Calculated properties

Q: What does r²SCAN give for Ru5Pt in P-62m?
A: The free-carrier plasma frequency is 5.10 eV, the root-mean-square Fermi velocity is 4.42 ×10⁵ m/s, the product of resistivity and mean free path is 9.11 ×10⁻¹⁶ Ω m², the minimum plasma frequency is 4.26 eV, the maximum Drude plasma frequency is 6.46 eV and the best-axis ρλ is 5.86 ×10⁻¹⁶ Ω m².

Q: What does r²SCAN+U give for Fe2P2O7 in P21/c?
A: The C46 is -11.9 GPa.

Q: What does r²SCAN+rVV10 shifted to the HSE06 gap give for Cs2NaLuAs2 in Ibam?
A: The static refractive index n(0) is 2.43, the optical permittivity ε_opt is 5.92, the real refractive index (589 nm) is 2.77, the long-wavelength refractive-index anisotropy is 0.137, the birefringence at 589 nm is 0.299 and the photon energy at which the direct absorption coefficient reaches 1 μm⁻¹ is 2.34 eV.

Task: estimate the r²SCAN+rVV10 result for C14H13Cl2NO2S in P-1.
Answer: E(VB) − E(VB−1) 0.10 eV

Task: estimate the r²SCAN+rVV10 result for RbTlCeCl6 in P-31c.
Answer: mean net atomic charge of Rb from Bader analysis 0.88 e, mean net atomic charge of Tl from Bader analysis 0.80 e, mean net atomic charge of Ce from Bader analysis 2.21 e and mean net atomic charge of Cl from Bader analysis -0.65 e

Q: What does r²SCAN give for Pd3PtAs2 in Cmc21?
A: The calculated SOC-corrected band gap is 0.00 eV.

Task: estimate the r²SCAN result for SrMg2Ir2 in I4/mmm.
Answer: mean imaginary part of the interband dielectric function from 800 to 2500 nm 29

Q: What does r²SCAN+rVV10 give for C11H18Cl2N4OPdS in P-1?
A: The C 2p electron count per atom (filled states) is 2.9, the centroid of the occupied C 2p PDOS (E_VBM = 0) is -5.32 eV, the O 2p electron count per atom (filled states) is 4.9, the centroid of the occupied O 2p PDOS (E_VBM = 0) is -2.54 eV, the S 3p electron count per atom (filled states) is 2.7 and the centroid of the occupied S 3p PDOS (E_VBM = 0) is -4.33 eV.

Q: What does HSE give for In(IO3)2(OH)·H2O in P-1?
A: The calculated band gap Eg is 4.99 eV.

Q: What does r²SCAN give for Sr2IrPd3Ga4 in P-4m2?
A: The ε2^inter(3 eV) is 6.0 and the ε2^inter(5 eV) is 4.4.

Q: What does r²SCAN+U give for Li2Cu2IrO6 in C2/m?
A: The nearest-neighbour Ir–O distance is 1.92 Å, the nearest-neighbour Cu–O distance is 1.95 Å and the nearest-neighbour Li–O distance is 2.06 Å.

Q: What does r²SCAN give for SrPd6Ge4 in P-6m2?
A: The Sr 4d contribution to N(EF) in states per eV per Sr atom is 0.36, the Pd 4d contribution to N(EF) in states per eV per Pd atom is 0.22, the Ge 4s contribution to N(EF) in states per eV per Ge atom is 0.037 and the Ge 4p contribution to N(EF) in states per eV per Ge atom is 0.37.

Task: estimate the r²SCAN result for La5Pt2As in I4/mcm.
Answer: ε2^inter(3 eV) 9.8 and ε2^inter(5 eV) 8.9

Task: estimate the r²SCAN+U result for CrTi5(PO4)6 in P1.
Answer: effective mass of electrons 25.00 m_0

Task: estimate the r²SCAN+U+rVV10 result for LiMoBr6 in C2/m.
Answer: effective mass of electrons 1.10 m_0

Task: estimate the r²SCAN result for Yb2AmTaO6 in P21/c.
Answer: mean net atomic charge of Yb from Bader analysis 1.78 e, mean net atomic charge of Am from Bader analysis 1.78 e, mean net atomic charge of Ta from Bader analysis 2.95 e and mean net atomic charge of O from Bader analysis -1.38 e

Task: estimate the HSE result for PbTe2 in Pa-3.
Answer: calculated band gap Eg 0.65 eV

Q: What does r²SCAN shifted to the HSE06 gap give for RbSrPdF6 in Imma?
A: The photon energy at which the direct absorption coefficient reaches 1 μm⁻¹ is 3.33 eV, the calculated onset energy in excess of the band gap Eg is 0.01 eV, the photon energy at which the direct absorption coefficient reaches 10 μm⁻¹ is 3.34 eV, the direct-transition absorption coefficient α(589 nm) is 0.00 per μm and the ideal solar cell efficiency for a 0.5 μm thick absorber with direct absorption only is 2.0 %.

Task: estimate the r²SCAN result for RbLiNp2S4 in Cmcm.
Answer: mean net atomic charge of Rb from Bader analysis 0.82 e, mean net atomic charge of Li from Bader analysis 0.87 e, mean net atomic charge of Np from Bader analysis 1.88 e and mean net atomic charge of S from Bader analysis -1.36 e

Task: estimate the r²SCAN result for Ca2LaAu in Cmcm.
Answer: nearest-neighbour La–Au distance 3.03 Å and nearest-neighbour Ca–Au distance 3.09 Å

Q: What does r²SCAN+rVV10 give for Ba7Al4Sb9 in Pmmn?
A: The E_f is -0.99 eV per atom.

Q: What does r²SCAN+rVV10 give for Cs2Sc2HfS6 in C2/m?
A: The E(VB) − E(VB−1) is 0.00 eV.

Q: What does r²SCAN give for Mg3PdGa in Pm?
A: The real part of the dielectric function at 633 nm is -18 and the Im(ε) at 633 nm is 26.

Task: estimate the r²SCAN result for Sc3Pd2Ge4 in C2/m.
Answer: calculated band gap Eg 0.00 eV